DFT results

MgHf4Zn [P4/mmm] by r2SCAN meta-GGA → formation enthalpy -0.08 eV/atom
tetragonal Ti4Fe(100) slab [I4/m, no. 87], thickness t = 7.1 Å by PET-OMat-S (machine-learned potential) → surface energy 1.96 J/m²